DyTl3 (Pm-3m): calculated and measured properties

Formation energy: calculated: r2SCAN meta-GGA -0.299 eV/atom | expt.: -32.6 kcal/mol, or -0.3534 eV/atom (formation enthalpy, AuCu3 type, 298 K, DTA)
Lattice constant a: calculated: DFT (PBEsol) 4.692 Å | expt.: 4.672 Å (AuCu3 type, X-ray diffraction)